Computed values

Zn2PtSr (R-3m, no. 166) | DFT-HSE06 | volume 23 Å³ per atom
Hg7S2Se3Te2 (R3m, no. 160) | PET-OMAD-S (machine-learned potential) | volume 29 Å³ per atom